Crystal  Space group  Case  Functional  Remark  Result
RuGe2  -  (111) film, about 14 Å thick, with Si for the outermost Ge  PBE  -  DOS near E_F (about ±0.2 eV) 0.678 states/eV per atom
(110) B2 FeCo surface  Pm-3m, cubic  7.9 Å slab  PBEsol  -  DOS near E_F (about ±0.2 eV) 0.696 states/eV per atom; spin polarisation of the electronic states near the Fermi level -56.79 %; maximum local spin moment 2.828 μ_B
α′-InAg3  Pm-3m, cubic  -  PBEsol  -  DOS near E_F (about ±0.2 eV) 0.290 states/eV per atom; average band velocity magnitude at E_F 12.65 10⁵ m/s
TiSi  -  slab model of the (001) surface, ca. 10 Å thick, outermost silicon exchanged for vanadium  LDA  -  DOS near E_F (about ±0.2 eV) 1.003 states/eV per atom; spin polarisation of the electronic states near the Fermi level -2.16 %; maximum local spin moment 0.278 μ_B
BaIr2P2  I4/mmm  (101) surface, 11.3 Å film  PBE  -  DOS near E_F (about ±0.2 eV) 0.377 states/eV per atom
FeB4  -  (010) film, about 8 Å thick, with C for the outermost B  PBE  doubtful  DOS near E_F (about ±0.2 eV) 0.351 states/eV per atom
(100) Ti4ZrN5 surface  C2/m, monoclinic  17.5 Å slab  PBEsol  -  DOS near E_F (about ±0.2 eV) 0.397 states/eV per atom
AuS  -  (10-10) film, about 10 Å thick  revPBE  -  DOS near E_F (about ±0.2 eV) 0.712 states/eV per atom
α-Ti  P63/mmc  (11-20) surface, 4.3 Å film  PBE  -  DOS near E_F (about ±0.2 eV) 1.850 states/eV per atom
(100) MnAs surface  Pnma, orthorhombic  8.1 Å slab  PBEsol  -  DOS near E_F (about ±0.2 eV) 0.643 states/eV per atom; spin polarisation of the electronic states near the Fermi level -19.53 %; maximum local spin moment 3.094 μ_B
Ge3C  P-6m2  (11-20) surface, 9.0 Å film  LDA  -  DOS near E_F (about ±0.2 eV) 0.140 states/eV per atom
Cr3TaCN3  P3m1  -  PBEsol  -  DOS near E_F (about ±0.2 eV) 0.413 states/eV per atom
Th2Al  I4/mcm  (101) surface, 6.7 Å film  r²SCAN+SOC  -  DOS near E_F (about ±0.2 eV) 1.305 states/eV per atom
ZrHfN2  P4/mmm, tetragonal  -  PBEsol  -  DOS near E_F (about ±0.2 eV) 0.308 states/eV per atom; average band velocity magnitude at E_F 10.12 10⁵ m/s
Ni3Te2  P21/m  (010) surface, 3.8 Å film  r2SCAN  -  DOS near E_F (about ±0.2 eV) 0.758 states/eV per atom
SnMoS4  Cm  -  LDA  -  DOS near E_F (about ±0.2 eV) 0.347 states/eV per atom